r2SCAN run on RhGe4 (space group P3121) finished: Drude plasma frequency = 2.4 eV, RMS Fermi speed = 0.35 ×10⁶ m/s, logarithmic average phonon frequency ω_log = 14 meV, α²F(ω)/ω-weighted RMS phonon energy = 17 meV, λ⟨ω²⟩ = 170 meV², median phonon energy weighted by α²F(ω)/ω = 15 meV
r2SCAN+rVV10 run on monoclinic C10H22MgO2 (space group C2/c, monoclinic) finished: ω_max = 3119 1/cm, ⟨ωph⟩ = 1283 1/cm, TD derived from the average phonon frequency = 2462 K, width of the largest phonon bandgap = 1363 1/cm, zero-point energy = 238.6 meV/atom, gravimetric heat capacity at constant volume (298 K) = 1.45 J/(g K)
r2SCAN with spin–orbit coupling run on Ca2InAlS5 (space group Cmc21), holes finished: thermoelectric power at 900 K and a carrier density of 1e+18 cm⁻³ = 778 uV/K, thermoelectric power at 900 K and a carrier density of 1e+19 cm⁻³ = 580 uV/K, thermoelectric power at 900 K and a carrier density of 1e+20 cm⁻³ = 382 uV/K, thermoelectric power at 900 K and a carrier density of 1e+21 cm⁻³ = 190 uV/K
r2SCAN+rVV10 run on orthorhombic PdK2Se2 (space group Immm, orthorhombic), evaluated at temperature T = 300 K finished: κL = 2.9 W m-1 K-1, phonon thermal conductivity of the isotopically pure crystal = 2.9 W m-1 K-1, κph with boundary scattering for 100 nm grains = 2.1 W m-1 K-1, thermal diffusivity due to phonons = 1.9 mm²/s, constant-volume heat capacity = 1.51 MJ/(m³ K), specific-heat-weighted anharmonic phonon linewidth in percent of frequency = 2.2
r2SCAN+rVV10 run on hexagonal cadmium(II) selenide (CdSe) (space group P6_3mc, hexagonal), evaluated at temperature T = 300 K finished: third-order force as a percentage of the second-order force for classical thermal displacements = 25, four-phonon percentage of the total scattering rate of heat-carrying phonons = 42, wave-like tunneling share of κL in percent = 2
HSE06 with spin–orbit coupling run on orthorhombic ZnCu2GeSe2S2 (space group Pmn2_1, orthorhombic) finished: relaxation-time-normalized electrical conductivity of the undoped crystal at 900 K = 0.00053 ×10¹⁸ per Ω m s
PBEsol with spin–orbit coupling run on tetragonal Sn3PdBa (space group I4mm, tetragonal) finished: Eliashberg coupling constant λ = 0.33, share of the total EPC constant due to the three lowest-frequency phonon branches = 31 %, critical temperature for superconductivity = 0.00 K, anisotropic superconducting transition temperature = 0.00 K, phonon-enhanced Sommerfeld coefficient = 5.4 mJ/(K² mol of formula units), density of states at the Fermi level for both spins = 0.35 per eV per atom
r2SCAN+rVV10 run on C4H6O4 (space group P21/c) finished: mean C on-site force constant = 867 N/m, mean H on-site force constant = 220 N/m, mean O on-site force constant = 502 N/m